Calculated properties

Q: What does r2SCAN meta-GGA give for Na2Pb3CeSe6 (C2/m)?
A: The r2SCAN gap without the coupling is 0.65 eV.

Q: What does r2SCAN meta-GGA give for RbAuGeSe3 (C2/m, No. 12)?
A: The r2SCAN gap without the coupling is 1.13 eV.

Q: What does r2SCAN meta-GGA give for RbAg2Br2Cl (P2_1/m, No. 11)?
A: The r2SCAN gap without the coupling is 2.19 eV.

Q: What does r2SCAN meta-GGA give for CuAu2PS4 (P1, No. 1)?
A: The r2SCAN gap without the coupling is 1.30 eV.

Q: What does r2SCAN meta-GGA give for Cs2Pb2Ti2O7 (P-3m1, No. 164)?
A: The r2SCAN gap without the coupling is 3.85 eV.

Q: What does r2SCAN meta-GGA give for Ge3Te2Se (P3m1, No. 156)?
A: The r2SCAN gap without the coupling is 0.58 eV.

Task: estimate the r2SCAN meta-GGA result for LaAgZnAs2 (P3m1, No. 156).
Answer: r2SCAN gap without the coupling 0.56 eV

Q: What does r2SCAN meta-GGA give for Ca4SiN4 (P2_1/c, No. 14)?
A: The r2SCAN gap without the coupling is 1.85 eV.

Q: What does r2SCAN meta-GGA give for C13H13NO4 (P-1, No. 2)?
A: The r2SCAN gap without the coupling is 2.44 eV.

Q: What does r2SCAN meta-GGA give for C14H18N3OP (Cmc2_1, No. 36)?
A: The r2SCAN gap without the coupling is 3.54 eV.

Task: estimate the r2SCAN meta-GGA result for ZnRhF5 (C2/c, No. 15).
Answer: r2SCAN gap without the coupling 1.37 eV

Task: estimate the r2SCAN meta-GGA result for BiGaRh2S6 (P21/m).
Answer: r2SCAN gap without the coupling 0.86 eV

Q: What does r2SCAN meta-GGA give for C16H18S2 (P-1, No. 2)?
A: The r2SCAN gap without the coupling is 3.40 eV.

Q: What does r2SCAN meta-GGA give for Ag2VO3F (P2_1/c, No. 14)?
A: The r2SCAN gap without the coupling is 1.78 eV.

Task: estimate the r2SCAN meta-GGA result for TiNb2O7 (Cm).
Answer: r2SCAN gap without the coupling 1.90 eV

Task: estimate the r2SCAN meta-GGA result for La5YN6 (C2/m).
Answer: r2SCAN gap without the coupling 0.31 eV